First-principles data

Cd2Hg2SSe7Zn4 [Pm, monoclinic]; r2SCAN meta-GGA (remark: doubtful: it includes the strain energy of another functional's geometry); ΔHf: -0.65 eV/atom
Ta5WRu4 [P4/mmm]; PET-OMAD-S (machine-learned potential); ΔHf: -0.29 eV/atom
HfZrSe6 [P-1]; r²SCAN+D3(BJ); ΔHf: -1.21 eV/atom
Br3ClCs4I4Sn2 [C2/m, monoclinic]; DFT (PBEsol); ΔHf: -1.44 eV/atom
Al4CoCu3 [P4/mmm, tetragonal]; WC (remark: doubtful: it includes the strain energy of another functional's geometry); ΔHf: -0.27 eV/atom
Cd3Mg2SSeTe4Zn [Cm, monoclinic]; SG4 (remark: doubtful: it includes the strain energy of another functional's geometry); ΔHf: -0.56 eV/atom
Cd4HgO5 [C2/m]; DFT-LDA (remark: doubtful: it includes the strain energy of another functional's geometry); ΔHf: -0.99 eV/atom
HfSe6SnTa [Cm, monoclinic]; PET-OMAD-S (machine-learned potential) (remark: doubtful: it includes the strain energy of another functional's geometry); ΔHf: -0.80 eV/atom
As4O4Se3 [Amm2, orthorhombic]; DFT (PBEsol); ΔHf: -0.49 eV/atom
Mo4TaTi [Cmmm, orthorhombic]; PET-OMat-S (machine-learned potential); ΔHf: -0.16 eV/atom
MnNi3 [P6_3/mmc, hexagonal]; PET-OMat-S (machine-learned potential); ΔHf: -0.10 eV/atom
MgHgZn4Te6 [P3m1]; HSE06 hybrid DFT; ΔHf: -0.61 eV/atom
Co3Ge4 [C2/m, monoclinic]; DFT-LDA (remark: doubtful: it includes the strain energy of another functional's geometry); ΔHf: -0.26 eV/atom
Al3Mg2Sb3Te3Zn [Cm, monoclinic]; PBEsol+D3(BJ) (remark: doubtful: it includes the strain energy of another functional's geometry); ΔHf: -0.28 eV/atom
Al3As2InSb2 [P1, triclinic]; PET-OMat-S (machine-learned potential); ΔHf: -0.24 eV/atom
FeNbNi2 [I4/mmm, tetragonal]; optB86b-vdW (remark: doubtful: it includes the strain energy of another functional's geometry); ΔHf: -0.18 eV/atom
FeNiTe8Y10 [P4/m, tetragonal]; MACE-MPA-0 (machine-learned potential); ΔHf: -1.11 eV/atom
CGe3Si6 [R3m, rhombohedral]; DFT (PBEsol); ΔHf: 0.22 eV/atom
Sc2TeSe [P-6m2]; DFT (PBEsol); ΔHf: -1.43 eV/atom
Pd2Sc2Sn [R-3m, rhombohedral]; DFT (PBEsol); ΔHf: -0.87 eV/atom
Zr3Co2Cu3 [P-62m]; DFT (PBEsol); ΔHf: -0.22 eV/atom
Ag2InBS4 [I-4]; SevenNet-l3i5 (machine-learned potential); ΔHf: -0.33 eV/atom
Pt5Cu [C2/m]; HSE06 hybrid DFT (remark: doubtful: it includes the strain energy of another functional's geometry); ΔHf: -0.11 eV/atom
BaNiGe2 [R-3m]; DFT (PBEsol); ΔHf: -0.54 eV/atom
GaMgSc [F-43m, cubic]; DFT (PBEsol); ΔHf: -0.28 eV/atom
S5SeTa2W [Cm, monoclinic]; PET-MAD-S 1.6 (machine-learned potential) (remark: doubtful: it includes the strain energy of another functional's geometry); ΔHf: -1.09 eV/atom
LaMgPt [P4/nmm, tetragonal]; HSE06 hybrid DFT (remark: doubtful: it includes the strain energy of another functional's geometry); ΔHf: -0.95 eV/atom
NbPdSi [Pnma, orthorhombic]; rMS-RPBEl (remark: doubtful: it includes the strain energy of another functional's geometry); ΔHf: -0.74 eV/atom
O3Se3Sn4Te2 [Pm, monoclinic]; MACE-MPA-0 (machine-learned potential) (remark: doubtful: it includes the strain energy of another functional's geometry); ΔHf: -0.63 eV/atom
AsNi5Te2 [I4/mmm, tetragonal], two-dimensional (2D) nanosheet, 1-layer; optB88-vdW (remark: doubtful: it includes the strain energy of another functional's geometry); ΔHf: -0.01 eV/atom
Al5Co6Ga3 [Pm, monoclinic]; MACE-MPA-0 (machine-learned potential); ΔHf: -0.43 eV/atom
B6HfSc2 [P6/mmm, hexagonal]; WC (remark: doubtful: it includes the strain energy of another functional's geometry); ΔHf: -1.03 eV/atom